First-principles data

Mg₃HfIr₄ (P4/mmm, tetragonal)
functional: r²SCAN
phonon-limited resistivity at 300 K along the best direction in r2SCAN: 3.98 μΩ cm

HgIn₆Te₄ (P-1, triclinic), (11-2) surface
functional: r²SCAN+rVV10
work function: 4.10 eV

TiCu₃Zn (Cmcm, orthorhombic)
functional: r²SCAN
density: 7.91 g/cm³
energy above competing phases: 22 meV/atom
cohesive energy: 3.70 eV/atom
states at Fermi level: 0.28 per eV per atom

Cd₃Te₂S (P3m1, trigonal)
functional: AMSET without the carriers' screening of phonons (r²SCAN's bands fitted to HSE06's, with spin-orbit coupling)
mobility of electrons at 600 K by AMSET: 139 cm²/(V s)
peak power factor with electrons at 600 K by AMSET: 3.6 μW/(cm K²)
Seebeck coefficient with 10¹⁹ electrons per cm³ at 600 K by AMSET: -149 μV/K
peak figure of merit with electrons at 600 K for an assumed lattice: 0.19
mobility of electrons at 600 K by AMSET along the second-best axis: 135 cm²/(V s)
rate at which polar phonons scatter electrons in the pure crystal at 600 K: 81.3 per ps

Sr₃PuN₄ (Fmm2, orthorhombic), (111) surface
functional: r²SCAN
remark: perhaps lowered by a distortion
surface energy: 0.83 J/m2

cuprous sulfide (P4₃2₁2, tetragonal)
functional: r²SCAN
electronic permittivity by r2SCAN: 11.66

Sc₂GeTe₄ (C2/m, monoclinic), temperature: 300, bands: hse06, carriers: holes, doping: 19
functional: strained cells' stresses (r²SCAN+rVV10)
longitudinal modulus, as AMSET was given it: 78 GPa

La₃AlTe₆ (Cmc2₁, orthorhombic)
functional: r²SCAN+rVV10
volume: 35.8 Å³/atom